Simulation summary

Formula  Case  Functional  Remark  Bond distance of the new W-S bond in the product state [Å]
zinc-blende ZnS(110), with one H2S for each top Zn, a third of them split into SH and H  reaction S-H* + WF6 → S-WF5* + HF (first ligand exchange), 1.22 nm² cell  r2SCAN+rVV10  the reference surface relaxed to a lower form  2.26